{"compound": "TiN(111) with a complete NH monolayer at the would-be N positions", "system": "surface Ti atom (bonded to 6 N; 3.5 Å below the surface's top heavy atom; one of 12 alike)", "method": "r²SCAN+rVV10", "remark": "an idealized termination", "shortest bond length Ti-N [Å]": 2.11, "longest bond length Ti-N [Å]": 2.12}